DFT results

formula  symmetry  method  energy of mixing from Mg2Zn3Al and Li2Zn3Al in the R-3m structure [meV/atom]
LiMgZn3Al  R3m, rhombohedral  r2SCAN+D3(BJ)  -21.30